| compound | space group | system | functional | remark | E_form [eV atom⁻¹] |
|---|---|---|---|---|---|
| Ca2MgTl4Al2 intermetallic | P-1 | P-1 site ordering, fraction of unlike pairs = 33% | PET-OMAD-S (machine-learned potential) | - | -0.2 |
| Pb2GeSiP4 | I-4 | - | r2SCAN | - | 0.0 |
| Au2Cu2SnBi intermetallic | Cmcm | - | PET-OMat-S (machine-learned potential) | - | 0.0 |
| BaSrAgSb (barium strontium silver antimonide) | F-43m | - | HSE06 | - | -0.8 |
| PbB2F8 | P-3m1 | - | r2SCAN+rVV10 | - | -3.0 |
| CrFe4Rh intermetallic | F-43m | - | LDA | doubtful | 0.0 |
| CrRu2ZnCd intermetallic | Pmmn | - | PET-OMat-S (machine-learned potential) | - | 0.1 |
| Hf5In intermetallic | Cmmm | - | MACE-MPA-0 (machine-learned potential) | - | -0.1 |
| LiRuBi2O6 (lithium ruthenium bismuth oxide) | R3 | - | HSE06 | not the ground state; doubtful: it includes the strain energy of another functional's geometry | -1.3 |
| Pt5Ni2Si2Ge2 | P3m1 | - | PBEsol | - | -0.4 |
| CaSbTe3 | R-3 | - | rev-vdW-DF2 | - | -0.5 |
| AgF2H | R-3m | - | SevenNet-0 (machine-learned potential) | - | -1.3 |